Computed values

At the MS0 level, Ti₃TaTl₂C₂ in P3m1 (at 4.5 GPa) shows a density of states within about 0.2 eV of the Fermi level of 0.343 states/eV per atom.
According to DFT (LDA), GeSb2Se2Te2 in R-3m (remark: doubtful: the average over energy may be far from the value at the Fermi level itself, and can even change the other way) has a density of states within about 0.2 eV of the Fermi level of 0.434 states/eV per atom.
According to PBEsol+D3(BJ), SrAuZn₂Ga in I4mm has a density of states within about 0.2 eV of the Fermi level of 0.472 states/eV per atom.
According to BEEF-vdW, HfTi₂Ta₂N₅ in R3̄m (constrained to the HfTi₂Mo₂N₅ lattice) (remark: doubtful) has a density of states within about 0.2 eV of the Fermi level of 0.380 states/eV per atom.
At the DFT-PBEsol level, Ti₃MnPd₄ in P4/mmm shows a density of states within about 0.2 eV of the Fermi level of 0.628 states/eV per atom.
According to GFN1-xTB (tight binding), NbWMoSe₆ in P3m1 (remark: doubtful: it relaxed to a cell whose proportions differ from the given one's by over 8%) has a density of states within about 0.2 eV of the Fermi level of 0.533 states/eV per atom, a shear modulus (Hill average) of 28.27 GPa, a Young's modulus (Hill average) of 72.45 GPa, an elastic constant C11 of 134.9 GPa, an elastic constant C12 of 31.25 GPa and an elastic constant C13 of 18.95 GPa.
At the DFT (LDA) level, NbHf₂Se₂Te₄ in P3m1 shows a density of states within about 0.2 eV of the Fermi level of 0.649 states/eV per atom.
At the DFT-PBEsol level, Co₃AgAl₄ in P3m1 (constrained to the Co₃CuAl₄ lattice) shows a density of states within about 0.2 eV of the Fermi level of 0.834 states/eV per atom, a spin polarisation near the Fermi level of -39.63 % and a largest spin moment on one atom of 1.305 μB.
At the DFT-PBEsol level, Pt₃CuAl₃ in R3m shows a density of states within about 0.2 eV of the Fermi level of 0.456 states/eV per atom.
At the DFT (r2SCAN) level, Ca₅PdAg₄ in P4/mmm (+1% strain along the [100] axis, no transverse cell relaxation) shows a density of states within about 0.2 eV of the Fermi level of 0.572 states/eV per atom, an energy relative to the unstrained cell of 0.543 meV/atom and a uniaxial stress, positive in tension of 0.599 GPa.
According to DFT-PBEsol, CaRhInSn in Cmc2₁ (at 2 GPa) has a density of states within about 0.2 eV of the Fermi level of 0.456 states/eV per atom, a shear modulus (Hill average) of 38.25 GPa, a Young's modulus (Hill average) of 100.2 GPa, a Poisson's ratio (Hill average) of 0.310, a longitudinal speed of sound in a polycrystal of 4.331 km/s and a transverse speed of sound in a polycrystal of 2.274 km/s.
At the LAK level, TiSi₃VC₅ in P3m1 (constrained to the TiSi₃TaC₅ lattice) shows a density of states within about 0.2 eV of the Fermi level of 0.204 states/eV per atom, a spin polarisation near the Fermi level of -42.04 % and a largest spin moment on one atom of 0.487 μB.
At the DFT (r2SCAN) level, VAl2 in I4/mmm (remark: not the ground state) shows a density of states within about 0.2 eV of the Fermi level of 0.682 states/eV per atom, a mean Fermi velocity of 3.343 10⁵ m/s, a spin polarisation near the Fermi level of 25.34 %, a shear modulus (Hill average) of 51.78 GPa, a Young's modulus (Hill average) of 136.4 GPa and an elastic constant C11 of 153.8 GPa.
According to DFT-PBEsol, VRh in Cmmm (biaxial ε∥ = -2%, (001) plane) has a density of states within about 0.2 eV of the Fermi level of 0.778 states/eV per atom, a mean Fermi velocity of 2.693 10⁵ m/s, an energy relative to the unstrained cell of 16.39 meV/atom and a mean in-plane stress, positive in tension of -10.13 GPa.
At the WC level, HfZrNbSb in I4/mmm (constrained to the ZrTiNbSb lattice) shows a density of states within about 0.2 eV of the Fermi level of 0.597 states/eV per atom.
At the hybrid DFT (HSE06) level, Pb₂Hg₃S₂Te₃ in Imm2 (at 6 GPa) shows a density of states within about 0.2 eV of the Fermi level of 0.181 states/eV per atom.
At the DFT (r2SCAN) level, FeCoIn in P3m1 shows a density of states within about 0.2 eV of the Fermi level of 0.771 states/eV per atom, a spin polarisation near the Fermi level of -55.12 % and a largest spin moment on one atom of 2.918 μB.
According to DFT (r2SCAN), InCuFe₂S₄ in I4̄2m has a density of states within about 0.2 eV of the Fermi level of 0.232 states/eV per atom and a largest spin moment on one atom of 3.111 μB.
At the r2SCAN+SOC level, Au₂SbSe in R3̄m shows a density of states within about 0.2 eV of the Fermi level of 0.405 states/eV per atom and a mean Fermi velocity of 8.259 10⁵ m/s.
According to HSE12s, MnPt3Ni4 in P4/mmm (remark: not the ground state) has a density of states within about 0.2 eV of the Fermi level of 0.299 states/eV per atom, a spin polarisation near the Fermi level of -34.48 % and a largest spin moment on one atom of 4.070 μB.
According to hybrid DFT (HSE06), Zn₇Al in Fm3̄m has a density of states within about 0.2 eV of the Fermi level of 0.313 states/eV per atom.
At the DFT-PBEsol level, MoNi₇ in Fm3̄m (biaxial ε∥ = -4.5%, (001) plane) (remark: doubtful: the average over energy may be far from the value at the Fermi level itself, and can even change the other way) shows a density of states within about 0.2 eV of the Fermi level of 1.256 states/eV per atom.
At the DFT (LDA) level, RaCrS₂ in P4/nmm (biaxial ε∥ = +3%, (001) plane) shows a density of states within about 0.2 eV of the Fermi level of 0.189 states/eV per atom, a spin polarisation near the Fermi level of 68.98 %, a largest spin moment on one atom of 3.184 μB, a magnetocrystalline anisotropy (positive for an easy axis) of 0.128 meV/atom, a magnetocrystalline anisotropy per volume (positive for an easy axis) of 0.840 MJ/m³ and an orbital moment of the most magnetic element of -0.021 μB.
At the DFT (r2SCAN) level, CoPt₂PdSi₄ in Pm shows a density of states within about 0.2 eV of the Fermi level of 0.256 states/eV per atom.